Computed values

At the r²SCAN level, cerium replacing aluminum in ordered Sc₀.₁₂₅Al₀.₈₇₅N (Cm) (ordered alloy, Wyckoff position 2a, coordinated by 4 N at an average distance of 1.91 Å) shows a Bader charge on Ce for defect charge state q = +1 of 2.03 e, a Bader charge on Ce for defect charge state q = 0 of 1.78 e and a Bader charge on Ce for defect charge state q = -1 of 1.46 e.